First-principles data

We ran r2SCAN on trigonal gallium indium hydride GaIn$_2$H$_9$ in P-3m1 and found that its density of states within about 0.4 eV of the Fermi level is 0.100 states/eV per atom.
When a neutral interstitial O atom in HfMoSe₃Te in #156 (24-atom supercell) is calculated with rev-vdW-DF2, the density of states within about 0.4 eV of the Fermi level is 0.258 states/eV per atom.
We ran PBEsol on tetragonal AgTeSe$_2$ in I4/mmm and found that its density of states within about 0.4 eV of the Fermi level is 0.448 states/eV per atom and its highest zone-centre vibration of the computed cell is 164.1 cm⁻¹.
We ran PBE+D3(BJ) on a neutral S-on-W antisite in WVS3Se in P3m1 (24-atom cell) and found that its density of states within about 0.4 eV of the Fermi level is 0.472 states/eV per atom, its spin polarisation near the Fermi level is -8.40 %, its net spin moment of the cell is 2.976 μB and its largest spin moment on one atom is 0.605 μB.